Calculations on Y3Pd4Sn4 (space group Immm) with r2SCAN yield an average Bader volume per Y atom of 16.4 Å3, an average Bader volume per Pd atom of 21.6 Å3 and an average Bader volume per Sn atom of 25.6 Å3.
Calculations on SrCdGeCl6 (space group P42nm) with r2SCAN+rVV10 yield an average Bader volume per Sr atom of 18.8 Å3, an average Bader volume per Cd atom of 16.0 Å3, an average Bader volume per Ge atom of 16.6 Å3 and an average Bader volume per Cl atom of 33.1 Å3.
With r2SCAN, we obtain for Ba3Rh4Ge16 (space group I4/mmm) an average Bader volume per Ba atom of 25.6 Å3, an average Bader volume per Rh atom of 19.9 Å3 and an average Bader volume per Ge atom of 20.1 Å3.
With r2SCAN+U, we obtain for Cu3Ni(OH)6Br2 (space group R-3m) an average Bader volume per Cu atom of 10.3 Å3, an average Bader volume per Ni atom of 9.7 Å3, an average Bader volume per O atom of 13.4 Å3, an average Bader volume per H atom of 2.1 Å3 and an average Bader volume per Br atom of 31.7 Å3.
Calculations on Ba3SrSb2O9 (space group P-3m1) with r2SCAN yield an average Bader volume per Ba atom of 23.4 Å3, an average Bader volume per Sr atom of 14.5 Å3, an average Bader volume per Sb atom of 9.1 Å3 and an average Bader volume per O atom of 14.1 Å3.
With r2SCAN, we obtain for SrMgNi (space group Immm) an average Bader volume per Sr atom of 22.8 Å3, an average Bader volume per Mg atom of 17.8 Å3 and an average Bader volume per Ni atom of 34.7 Å3.
With r2SCAN+rVV10, we obtain for Cs2SeI (space group I4/mmm) an average Bader volume per Cs atom of 39.1 Å3, an average Bader volume per Se atom of 42.7 Å3 and an average Bader volume per I atom of 51.1 Å3.
Calculations on barium nonahydridorhenate (space group Cmcm) with r2SCAN yield an average Bader volume per Ba atom of 26.2 Å3, an average Bader volume per Re atom of 13.4 Å3 and an average Bader volume per H atom of 8.2 Å3.